Task: estimate the LAK on r2SCAN geometries result for an O atom (bonded to 4 Zn at 1.92 to 1.99 Å) in amorphous In-Zn oxide (In:Zn = 1:5) (defect-free, quenched sample 4) (remark: such values missed their lab check; a learned potential made the glass).
Answer: oxygen-17 quadrupolar coupling C_Q 2.48 MHz

Q: What does HSE06 give for hydrogen interstitial near the interface between orthorhombic Hf₀.₅Zr₀.₅O₂(100) and amorphous Al₂O₃ (0.1 Å into the amorphous Al2O3 from interface 1, bonded to 1 O at charge +1, bonded to 2 Al at charge -1, Fermi level at the VBM of orthorhombic Hf0.5Zr0.5O2, against H2 molecules) (remark: one site in one model; the H stays a proton, with its electrons on the stack's own atoms; not checked against measurements)?
A: The ΔHf (q = 0) is 1.99 eV.

Task: estimate the harmonic transition-state theory on rev-vdW-DF2 result for N(CH₃)₂* release from Mo((CH₃)₃CN)2(N(CH₃)₂)2* to form Mo((CH₃)₃CN)2(N(CH₃)₂)* on Mo(321) bearing a coadsorbed O layer of 7.8 atoms per nm² (A = 1.67 nm²) (remark: this method missed its lab check on clean surfaces' barriers; the layer rearranges into a higher form than its reference, and a lower one may exist; it may split as it lands; may be too fast, as any rise to the separated fragments isn't counted).
Answer: log10 k_fwd (s⁻¹) at 200 °C 7.2, log10 k_fwd (s⁻¹) at 300 °C 8.2 and log10 k_fwd (s⁻¹) at 400 °C 9.0

Task: estimate the PBEsol ΔSCF on r2SCAN+rVV10 geometries result for a surface Ga atom (bonded to 3 O, and to C of the adsorbate; 0.1 Å above the adsorbate-free surface's top heavy atom) beside reacted GaEt3 (split into C4H10Ga (on O) and C2H5 (on Ga)) on bare (010)-oriented β-Ga₂O₃ surface (coverage 0.73 × 10¹⁴ cm⁻²) (remark: its lab check passed, but had no case like this; the surface is metastable, as it has a lower form; other products may be lower).
Answer: Ga 2p3/2 binding energy shift relative to the substrate peak -0.39 eV

Q: What does r²SCAN give for the Brᵢ defect in rutile germanium oxide (space group P4₂/mnm, no. 136) (at the global minimum of its migration energy profile) (remark: a rival form or path lies close; not checked against measurements)?
A: The lowest eigenvalue of the elastic dipole tensor in charge state -1, with the Fermi level at the VBM (positive for lattice expansion) is 17.2 eV, the elastic dipole P_mid (intermediate eigenvalue, positive for outward expansion of the crystal), charge -1, EF = VBM is 47.9 eV and the highest principal component of the elastic dipole tensor, P_max (charge state -1, Fermi level at the valence band maximum, positive for expansion of the host) is 56.1 eV.

Task: estimate the r2SCAN-D4//ωB97X-D3(BJ) result for the reactant complex of the gas-phase silylation RuF5 + SiH2Cl2 → Ru(SiHCl2)F4 + HF (quartet) (remark: not checked against measurements).
Answer: 298 K enthalpy referenced to the isolated reactants -88.2 kJ mol⁻¹

Q: What does r2SCAN + one-dimensional multiphonon theory with HSE06 coupling give for a Zn_Si-Cᵢ pair in elemental silicon-I (total magnetic moment 1 μB for q = -1 and 0 μB for q = -2, metastable configuration at q = -1) (remark: the same atoms are lower as another defect; such values missed their lab check badly, and real capture can be far faster)?
A: The direct NMP electron capture cross section, 300 K, charge state -1 is 2.2e-17 cm².

Q: What does optB88-vdW on rev-vdW-DF2 geometries give for an ordered monolayer of the amine C6H7N (R-NH2 → RNH2*, R = phenyl) on bare Re(0001) (4.36 molecules per nm², 2 per cell) (remark: this kind of calculation missed its lab check; such changes were mostly too negative; noisy by about 0.05 eV; not every molecule is bonded to the surface)?
A: The coating-induced work function change is -1.78 eV.

Task: estimate the r2SCAN + a Boltzmann size-effect model result for YCoSi₂ (space group Cmcm, no. 63) (single-crystalline, (110) top surface, in-plane current with I ⟂ [001], specularity parameter p = 0 at all surfaces) (remark: not checked against measurements; its bulk resistivity comes from a calculation that missed its lab check).
Answer: electrical resistivity as a 5 nm thin film at 295 K 109 μΩ cm, electrical resistivity as a 10 nm thin film at 295 K 89.7 μΩ cm and electrical resistivity as a 20 nm thin film at 295 K 79.9 μΩ cm

Q: What does rev-vdW-DF2//r2SCAN+rVV10 give for the reaction OH* + H2S → SH* + H2O (surface group's replacement) on amorphous InGaZnO4 with 6.9 OH per nm² (1.16 nm² cell) (remark: not checked against measurements; a higher saddle may lie on the way; one patch of a glass that a learned potential made; other bonds change too; the saddle covers only a later part of the step)?
A: The Ea (largest rise from a local minimum to a saddle point) is 0.41 eV, the energy of the activated complex with the isolated reactants taken as zero is -0.34 eV and the overall barrier Eb (biggest climb from any state to a downstream state, up to and including desorption) is 0.96 eV.

Q: What does LAK ΔSCF on r2SCAN geometries give for an O atom (neighbours Zn at 2.04 Å (which has 4 O), In at 2.17 Å (5 O), In at 2.18 Å (5 O), In at 2.50 Å (5 O); 2.21 Å from the defect) at an O vacancy (charge +2; the missing O was bonded to 3 In and 1 Zn; nearest metals Zn at 2.1 Å, In at 2.4 Å, In at 2.5 Å, In at 3.0 Å and Zn at 3.7 Å) in amorphous In-Zn oxide (In:Zn = 2:1) (remark: not checked against measurements; a learned potential made the glass; includes a lasting rearrangement of the glass; without the cell's charged background, about 0.2 eV higher per unit of positive charge)?
A: The O 1s core-level binding energy shift relative to the O average in the defect-free film is 0.15 eV.

Task: estimate the PBEsol result for substitutional Zn on the Cu sublattice at the Σ5 (310)/[001] STGB in θ-CuAl₂ (one solute per 0.91 nm² of boundary area) (remark: not checked against measurements).
Answer: Δ(2γ_int) per solute atom in the Rice-Wang model, solute at its most stable site on either fracture surface (negative = embrittling) -0.64 eV

Q: What does optB88-vdW//rev-vdW-DF2 give for the reaction Rh(CH2CHCHCH2)(Cp)* → Rh(cyclo[CCHCHCHCH])(CH2CHCHCH2)* + H* on Rh(211) precovered with 7.9 NH per nm² (A = 1.78 nm²) (remark: the same calculation in rev-vdW-DF2 missed its lab check on clean surfaces' barriers)?
A: The intrinsic activation energy of the surface step, from the adsorbed reactant is 0.90 eV and the transition-state energy relative to the gas-phase reactant is -0.25 eV.

Q: What does PBEsol give for a 4-atom Bi cluster on a free monolayer of MoS2, with one top S in 16 missing (unreacted with the surface) (remark: the same calculation in r2SCAN+rVV10 missed its lab check; only one of the forms has an atom in the vacancy)?
A: The energy difference between heaped or upright and flat-lying structures (former minus latter) is -2.41 eV.

Task: estimate the HSE06 ΔSCF on r2SCAN+rVV10 geometries result for a C atom (in C2H6GaO; bonded to 3 H and C) of the adsorbed product of the step O-GaEt2* + H2O → O-GaEt(OH)* + C2H6 (earlier: GaEt3 binds at O-H and loses Et as C2H6) on OH-terminated bixbyite In₂O₃(111) with a bridging OH density of 3.4 nm⁻² (coverage 0.56 × 10¹⁴ cm⁻²) (remark: its lab check passed, but had no case like this; the product may have lower forms).
Answer: C 1s BE (vs. E_vac of the adsorbate-free surface, one-point calibration to experiment) 289.02 eV

Q: What does r²SCAN give for a Sc_Hf-Ta_Hf pair in hafnium dioxide (space group Pca2₁, no. 29) (ground-state structure at each charge state q) (remark: one charge would lose its carrier to a band; not checked against measurements)?
A: The (+/0) thermodynamic transition level above the valence band edge is -0.05 eV, the linear pressure coefficient of ε(+1/0) − E_VBM is -1 meV/GPa and the pressure coefficient of the depth of the (+1/0) charge transition level below the conduction band edge is 12 meV/GPa.

Task: estimate the B3LYP-D4/C-PCM with no outer waters result for [Fe(C₆H₄O₂)(OH)(H₂O)₂]⁻(aq) (distorted trigonal bipyramidal, quintet, ligand bound by 2 phenolic O; ligand, in any protonation state: catecholate).
Answer: harmonic wavenumber of the highest-frequency mode 3838 1/cm

Q: What does r²SCAN give for an O atom (bonded to 2 W at 2.14 to 2.15 Å and 2 Hf at 2.26 to 2.40 Å; 3.1 Å from the defect's centre; 1.5 Å into the amorphous HfO2 from the electrode's outer plane) at N on O's site (1.3 Å outside the electrode's outer plane) in a stack of amorphous HfO2 between W(110) electrodes with 6.2 more O per nm² (remark: one small model of the interface; the stack has a lower, rebuilt form)?
A: The Bader partial charge q of oxygen (ground state) is -1.30 e and the electron accumulation on the atom upon its core ionization, counted over bands within approx. 1 eV of the Fermi level is -0.02.

Task: estimate the result of a mean-field microkinetic model on RPBE//rev-vdW-DF2 (worse than guessing on published processes) for thermal ALD of Mo5Si3 on Si-terminated Mo5Si3(110) from Mo(CO)6, then SiH2Cl2 (doses: 10 Pa for 2 s then 100 Pa for 10 s, with 5 s purges) (remark: this model missed its lab check; growth from the precursor alone may be false; the model has no sink for the precursor's carbon, so any that stays limits growth; some by-products' volatility is assumed; no growth of Mo5Si3; that may be false, as this functional puts deposition too far uphill).
Answer: net growth per cycle (GPC) of Mo at 400 °C 0.00 atoms/nm² and net growth per cycle (GPC) of Si at 400 °C 0.00 atoms/nm²

Q: What does ωB97M-V/C-PCM//B3LYP-D4 give for the reaction of the F⁻ anion with ScF₂(H₂O)–NHSc(OH)₂(H₂O) (model compound for ScN) that cleaves the Sc–N linkage in water (with 3 extra explicit water molecules and 1 M etchant, route where the new group first attaches to the metal) (remark: this method missed its lab check; the metal has fewer neighbors than in many solids, so may react far more easily than its film; the metal may hold too few waters; ωB97M-V's barriers on metals are below measured ones; forms with a further bridge, which can be much lower, were left out)?
A: The activation free energy at 25 °C (largest rise from the reactants or any earlier minimum) is 51.8 kJ mol⁻¹ and the log10 of the Eyring rate constant per bond (s⁻¹) at 25 °C and 1 M etchant is 3.7.

Task: estimate the r2SCAN+rVV10 with HSE06 band edges result for Sn on S's site in galena (PbS) (space group Fm-3m) (remark: a further charge may be stable; a lower state may be missing; this method missed its lab check).
Answer: lowest stable charge state -2 e

Q: What does HSE06 give for interstitial Ir in α-Al2O3 (space group R-3c) (in its lowest form at each charge) (remark: not checked against measurements)?
A: The (2+/+) thermodynamic transition level above the valence band edge is 4.55 eV, the linear pressure coefficient of ε(+2/+1) − E_VBM is 7 meV/GPa and the pressure coefficient of the depth of the (+2/+1) charge transition level below the conduction band edge is 44 meV/GPa.

Q: What does RPBE//rev-vdW-DF2 give for the reaction Ru(PhEt)(chd)* → Ru(PhEt)* + chd* on Ru(0001) precovered with 0.6 PhEt per nm² (1.59 nm² cell, PhEt: ethylbenzene, chd: 1,3-cyclohexadiene) (remark: the barrier may be too high, as the path starts above the reactants' lowest state; the clean surface's value is doubtful; further bonds break past the saddle; it binds differently on the clean surface)?
A: The coverage-induced shift of the transition-state energy from its clean-surface value, both relative to the gas phase is 2.85 eV.

Q: What does optB86b-vdW give for a bilayer of BiTeI (Te-Bi-I from the bottom) in AbC BaC stacking (registry given bottom first, anions in caps) (remark: not checked against measurements)?
A: The electrostatic potential offset between vacuum plateaus (top minus bottom) is -807.2 mV, the interlayer shear mode frequency in the rigid-layer approximation is 12.1 1/cm and the layer-breathing phonon frequency with the layers treated as rigid is 21.1 1/cm.